AlH3 (space group R-3c), uniaxial [0001] strain of +2%, laterally clamped by r2SCAN -> lowest zone-center optical phonon frequency (negative if imaginary) 320.7 cm-1
K2ClBr (space group R-3m), uniaxial [11-20] strain of +3%, laterally clamped by SevenNet-l3i5+D3(BJ) (machine-learned potential) -> lowest zone-center optical phonon frequency (negative if imaginary) 77.16 cm-1